Simulation summary

DFT (PBE) predicts that NiCo2SiGe (space group P-6m2, hexagonal) (-3% biaxial strain in the (0001) plane) has a calculated bandgap energy of 0.0 eV.
hybrid DFT (HSE06) gives BaCaAs (space group I4/mmm, tetragonal) a calculated bandgap energy of 0.0 eV.
revPBE+D3(BJ) predicts that RbCuO (space group I4/mmm, tetragonal) (started as I-4m2) has a calculated bandgap energy of 1.3 eV.
DFT (PBEsol) gives GaTa (space group Cmmm) a calculated bandgap energy of 0.0 eV.
HSE06@PBE gives ZrSe2 (space group P42/nmc) a calculated bandgap energy of 1.2 eV. When ZrSe2 (1T, P-3m1) is measured, the band gap is 1.1 eV.
DFT-LDA predicts that AlAs (at 3 GPa) has a calculated bandgap energy of 1.3 eV. Measurements on AlAs (F-43m) at ambient pressure find a band gap of 2.16 eV (298 K).
PW91 gives ZnTlInO4 (space group R3m, rhombohedral) a calculated bandgap energy of 0.0 eV.
HSEsol gives CuAlO2 (space group R-3m, rhombohedral) a calculated bandgap energy of 2.4 eV.
DFT (r2SCAN) predicts that HfMo2Cr (space group P2/m, monoclinic) (+3.38% shear strain between [010] and [100]) has a calculated bandgap energy of 0.0 eV.
MS2 predicts that Ta2V3Si (space group P6_3/mmc, hexagonal) has a calculated bandgap energy of 0.0 eV.
TPSS gives BaB6 (space group Pm-3m, cubic) a calculated bandgap energy of 0.0 eV.
DFT (PBEsol) predicts that TaNb3VN5 (space group Cm, monoclinic) (-3.6% biaxial strain in the (001) plane, other dimensions held) has a calculated bandgap energy of 0.0 eV.